Simulation summary

TiNb$_2$Cu (P4mm), Mo on the Ti site, 1 in 8 by BEEF-vdW → D(E) averaged from about 0.4 eV below to about 0.4 eV above E$_F$ 1.022 states/eV per atom